DFT results

a-In–Ga–Zn–O with cation ratio In:Ga:Zn = 1:1:2, Zn atom (with a share of the trapped electrons; neighbours O at 2.03, 2.04 and 2.04 Å; nearest metal In at 2.77 Å; 2.45 Å from the defect) at interstitial H (charge -1; as a hydroxyl; nearest metals Zn at 2.4 Å, Zn at 2.4 Å, Zn at 2.5 Å, Zn at 2.8 Å and In at 2.9 Å) by r2SCAN ΔSCF (remark: not checked against measurements; a learned potential made the glass; it may ionize in a larger cell; metals trap two of the electrons, and in HSE06 such forms are almost never as stable as charge +1; includes a lasting rearrangement of the glass; without the cell's charged background, about 0.2 eV higher per unit of positive charge) => Zn 2p core-level binding energy shift relative to the Zn average in the defect-free film -0.31 eV